Sn2GeSi7 (space group R3m) / SCAN+rVV10 (remark: doubtful: it includes the strain energy of another functional's geometry) / formation energy from the elements: 0.14 eV per atom
trigonal Li$_2$HfBr$_6$ (space group P$\bar{3}$1m, #162) / rVV10 / C$_{13}$: 6.50 GPa / C$_{33}$: 28.69 GPa / C$_{44}$: 5.44 GPa / VRH Poisson's ratio: 0.270
In3GaPSb3 (space group Pm), +1.5% shear strain between [001] and [010] / CAM-B3LYP / strain energy: 0.889 meV atom⁻¹ / shear stress τ: 0.620 GPa
cubic K$_2$YO$_6$Br (space group Fm$\bar{3}$m, #225) / r2SCAN+D3(BJ)-ATM / static k value: 15.3